DFT results

According to r2SCAN+U, Na2NiPuO6 (space group P21/c) has an absolute local spin moment on Ni including SOC of 1.08 μB, an absolute local spin moment on Pu including SOC of 1.13 μB and a net spin moment μ$_S$ from a spin-orbit calculation of 1.98 μB per formula unit.

According to DFT-r2SCAN, Na5H7Se4O18 (space group P-1) has a mean atoms-in-molecules (AIM) basin volume for Na of 8.7 Å3, a mean atoms-in-molecules (AIM) basin volume for H of 1.6 Å3, a mean atoms-in-molecules (AIM) basin volume for Se of 8.3 Å3 and a mean atoms-in-molecules (AIM) basin volume for O of 17.3 Å3.

According to DFT-r2SCAN, Nb3SnH2 (space group Ama2) has a free-carrier plasma energy without interband screening of 4.11 eV, an energy of the lowest plasmon mode of 19.47 eV, an α$_s$ (opaque sample) of 42 %, a light transmittance τ$_v$ of a 10 nm layer of 15 %, a bandwidth of hyperbolic dispersion of 0.00 eV and a mean imaginary part of the interband dielectric function from 800 to 2500 nm of 29.

At the r2SCAN+SOC level, KAtO3 (space group R3m) shows a valence-band spin-splitting energy of 820 meV, an α (VB spin splitting) of 2.2 eV Å, a spin-splitting energy ΔE (CB) of 2300 meV and a conduction-band spin-splitting coefficient α of 4.4 eV Å.